Computed values

CaMg3GeN4 [Cm, #8]; r2SCAN; band gap pressure coefficient: 30.2 meV/GPa; computed volume deformation potential of the band gap a_V: -3.59 eV; computed rate of change of the minimum vertical gap with the natural logarithm of volume: -3.69 eV; bulk modulus under hydrostatic loading: 119 GPa
Tl2Pt2O7 [Fd-3m, #227]; r2SCAN; band gap pressure coefficient: 25.2 meV/GPa; computed volume deformation potential of the band gap a_V: -5.00 eV; computed rate of change of the minimum vertical gap with the natural logarithm of volume: -5.00 eV; bulk modulus under hydrostatic loading: 199 GPa
Cs3W2Cl9 [P6_3/mmc, #194]; r2SCAN+U+rVV10; band gap pressure coefficient: -109 meV/GPa; computed volume deformation potential of the band gap a_V: 1.77 eV; computed rate of change of the minimum vertical gap with the natural logarithm of volume: 0.88 eV; relative change in magnetic moment per unit volumetric strain, (dM/M)/(dV/V): 0.15; bulk modulus under hydrostatic loading: 16.2 GPa
C12H12CuN12 [C2/c, #15]; r2SCAN+rVV10; band gap pressure coefficient: -7.6 meV/GPa; computed volume deformation potential of the band gap a_V: 0.12 eV; computed rate of change of the minimum vertical gap with the natural logarithm of volume: 0.10 eV; bulk modulus under hydrostatic loading: 16.0 GPa
VOBr2 [Immm, #71]; r2SCAN+U+rVV10; band gap pressure coefficient: -20.5 meV/GPa; computed volume deformation potential of the band gap a_V: 0.54 eV; computed rate of change of the minimum vertical gap with the natural logarithm of volume: -0.99 eV; relative change in magnetic moment per unit volumetric strain, (dM/M)/(dV/V): 0.31; bulk modulus under hydrostatic loading: 26.5 GPa
C22H42Cl4N4Pd [C2/m, #12]; r2SCAN+rVV10; band gap pressure coefficient: 46.8 meV/GPa; computed volume deformation potential of the band gap a_V: -0.62 eV; computed rate of change of the minimum vertical gap with the natural logarithm of volume: -0.60 eV; bulk modulus under hydrostatic loading: 13.1 GPa
BaLa2BeO5 [P2_1/c, #14]; r2SCAN; band gap pressure coefficient: 12.1 meV/GPa; computed volume deformation potential of the band gap a_V: -1.44 eV; computed rate of change of the minimum vertical gap with the natural logarithm of volume: -1.44 eV; bulk modulus under hydrostatic loading: 118 GPa
CoAl2S4 [Fd-3m, #227]; r2SCAN; band gap pressure coefficient: -29.8 meV/GPa; computed volume deformation potential of the band gap a_V: 2.79 eV; computed rate of change of the minimum vertical gap with the natural logarithm of volume: 2.66 eV; relative change in magnetic moment per unit volumetric strain, (dM/M)/(dV/V): 0.18; bulk modulus under hydrostatic loading: 93.3 GPa
RbFeCl4 [Pnma, #62]; r2SCAN+U+rVV10; band gap pressure coefficient: -70.6 meV/GPa; computed volume deformation potential of the band gap a_V: 0.97 eV; computed rate of change of the minimum vertical gap with the natural logarithm of volume: 0.96 eV; relative change in magnetic moment per unit volumetric strain, (dM/M)/(dV/V): 0.04; bulk modulus under hydrostatic loading: 13.7 GPa
KAg2FeV2O8 [P-3]; r2SCAN+U; band gap pressure coefficient: -11.2 meV/GPa; computed volume deformation potential of the band gap a_V: 0.96 eV; computed rate of change of the minimum vertical gap with the natural logarithm of volume: 0.86 eV; relative change in magnetic moment per unit volumetric strain, (dM/M)/(dV/V): 0.03; bulk modulus under hydrostatic loading: 85.6 GPa
Ba2PtO3 [Immm, #71]; r2SCAN; band gap pressure coefficient: 7.9 meV/GPa; computed volume deformation potential of the band gap a_V: -0.77 eV; bulk modulus under hydrostatic loading: 97.9 GPa
double perovskite La2MgRhO6; r2SCAN; band gap pressure coefficient: -8.7 meV/GPa; computed volume deformation potential of the band gap a_V: 1.35 eV; computed rate of change of the minimum vertical gap with the natural logarithm of volume: 0.92 eV; relative change in magnetic moment per unit volumetric strain, (dM/M)/(dV/V): 0.15; bulk modulus under hydrostatic loading: 155 GPa
BiNi2SbO6 [R3]; r2SCAN+U; band gap pressure coefficient: -2.4 meV/GPa; computed volume deformation potential of the band gap a_V: 0.38 eV; computed rate of change of the minimum vertical gap with the natural logarithm of volume: -0.47 eV; relative change in magnetic moment per unit volumetric strain, (dM/M)/(dV/V): 0.10; bulk modulus under hydrostatic loading: 155 GPa
Ca2MnN3 [P-1, #2]; r2SCAN; band gap pressure coefficient: -6.2 meV/GPa; computed volume deformation potential of the band gap a_V: 0.64 eV; computed rate of change of the minimum vertical gap with the natural logarithm of volume: 0.54 eV; relative change in magnetic moment per unit volumetric strain, (dM/M)/(dV/V): 1.00; bulk modulus under hydrostatic loading: 103 GPa
NiPd3S4 [P42/m]; r2SCAN; band gap pressure coefficient: 10.1 meV/GPa; computed volume deformation potential of the band gap a_V: -1.27 eV; computed rate of change of the minimum vertical gap with the natural logarithm of volume: -2.53 eV; bulk modulus under hydrostatic loading: 125 GPa
Na3Sr2SbO6 [C2/m, #12]; r2SCAN; band gap pressure coefficient: 69.5 meV/GPa; computed volume deformation potential of the band gap a_V: -4.39 eV; computed rate of change of the minimum vertical gap with the natural logarithm of volume: -4.61 eV; bulk modulus under hydrostatic loading: 63.2 GPa
Ba3GeO [Imma]; r2SCAN+rVV10; band gap pressure coefficient: -26.1 meV/GPa; computed volume deformation potential of the band gap a_V: 1.11 eV; computed rate of change of the minimum vertical gap with the natural logarithm of volume: 1.11 eV; bulk modulus under hydrostatic loading: 42.6 GPa
Zn3TeSe2 [Cc, #9]; r2SCAN+rVV10; band gap pressure coefficient: 70.3 meV/GPa; computed volume deformation potential of the band gap a_V: -4.35 eV; computed rate of change of the minimum vertical gap with the natural logarithm of volume: -4.35 eV; bulk modulus under hydrostatic loading: 61.8 GPa
attakolite (CaMnAl4SiO3(PO4)3(OH)5); r2SCAN+U; band gap pressure coefficient: 25.2 meV/GPa; computed volume deformation potential of the band gap a_V: -2.75 eV; computed rate of change of the minimum vertical gap with the natural logarithm of volume: -2.74 eV; relative change in magnetic moment per unit volumetric strain, (dM/M)/(dV/V): 0.01; bulk modulus under hydrostatic loading: 109 GPa
CaLaFeO4 [I4mm, #107]; r2SCAN+U; band gap pressure coefficient: -14.4 meV/GPa; computed volume deformation potential of the band gap a_V: 2.26 eV; computed rate of change of the minimum vertical gap with the natural logarithm of volume: 2.20 eV; relative change in magnetic moment per unit volumetric strain, (dM/M)/(dV/V): 0.13; bulk modulus under hydrostatic loading: 156 GPa
C24H28N2O6 [P-1]; r2SCAN+rVV10; band gap pressure coefficient: -19.4 meV/GPa; computed volume deformation potential of the band gap a_V: 0.23 eV; computed rate of change of the minimum vertical gap with the natural logarithm of volume: 0.56 eV; bulk modulus under hydrostatic loading: 12.1 GPa
C12H22Er2O23 [P1, #1]; r2SCAN+rVV10 (remark: 4f levels left out); band gap pressure coefficient: -46.6 meV/GPa; computed volume deformation potential of the band gap a_V: 1.76 eV; bulk modulus under hydrostatic loading: 37.8 GPa
Er2O2Se [P-3m1]; r2SCAN (remark: 4f levels left out); band gap pressure coefficient: 11.9 meV/GPa; computed volume deformation potential of the band gap a_V: -1.51 eV; computed rate of change of the minimum vertical gap with the natural logarithm of volume: -3.27 eV; bulk modulus under hydrostatic loading: 127 GPa
C6H4LiNO3 [C2/c, #15]; r2SCAN+rVV10; band gap pressure coefficient: -62.3 meV/GPa; computed volume deformation potential of the band gap a_V: 0.98 eV; computed rate of change of the minimum vertical gap with the natural logarithm of volume: 1.24 eV; bulk modulus under hydrostatic loading: 15.7 GPa